{"compound": "CuSb3Ti5", "space_group": "No. 193", "system": "arsenic-on-antimony substitution (AsSb), site fraction 1/12", "method": "HSE", "ΔE_sub [eV]": -0.67}
{"compound": "AuInMg2", "space_group": "No. 123", "system": "germanium-on-indium substitution (GeIn), site fraction 1/8", "method": "DFT-LDA", "remark": "doubtful: it includes the strain energy of another functional's geometry", "ΔE_sub [eV]": 0.07}
{"compound": "In3Pt7", "space_group": "No. 2", "system": "nickel-on-platinum substitution (NiPt) (site 1 of 4), site fraction 1/21", "method": "r²SCAN", "ΔE_sub [eV]": 0.49}
{"compound": "Zn2SiO4", "space_group": "I-42d", "system": "Mn substituting for Zn, 1 in 12", "method": "r²SCAN+rVV10", "ΔE_sub [eV]": -0.53}
{"compound": "ReSTe", "space_group": "No. 216", "system": "germanium-on-rhenium substitution (GeRe), site fraction 1/16", "method": "HSE", "remark": "doubtful: it includes the strain energy of another functional's geometry", "ΔE_sub [eV]": 1.99}
{"compound": "layered LiO2Rh", "system": "cadmium-on-lithium substitution (CdLi), site fraction 1/13", "method": "mBEEF", "remark": "doubtful: it includes the strain energy of another functional's geometry", "ΔE_sub [eV]": 4.69}
{"compound": "Pd12Sr", "space_group": "No. 71", "system": "silver-on-palladium substitution (AgPd) (site 2 of 3), site fraction 1/24", "method": "GGA-PBEsol", "remark": "doubtful: it relaxed to a cell whose proportions differ from the given one's by over 8%", "ΔE_sub [eV]": -0.25}
{"compound": "Au6In", "space_group": "P4/mmm", "system": "Mg substituting for In, 1 in 4", "method": "DFT-LDA", "remark": "doubtful: it includes the strain energy of another functional's geometry", "ΔE_sub [eV]": -1.14}
{"compound": "AgCuGaInSe4", "space_group": "No. 82", "system": "zinc-on-copper substitution (ZnCu), site fraction 1/4", "method": "r²SCAN+rVV10+SOC", "remark": "doubtful: it includes the strain energy of another functional's geometry", "ΔE_sub [eV]": 0.15}
{"compound": "MoSi2-type Ti2Pd", "space_group": "I4/mmm", "system": "Ga substituting for Pd, 1 in 9", "method": "HSE", "ΔE_sub [eV]": 0.52}
{"compound": "CLaZn", "space_group": "No. 12", "system": "gallium-on-zinc substitution (GaZn), site fraction 1/8", "method": "vdW-DF-C09", "remark": "doubtful: it includes the strain energy of another functional's geometry", "ΔE_sub [eV]": -0.76}
{"compound": "PtSe2Te2Zr", "space_group": "No. 156", "system": "antimony-on-selenium substitution (SbSe) (next to 3 Zr), site fraction 1/8", "method": "r²SCAN+D3(BJ)", "ΔE_sub [eV]": 1.97}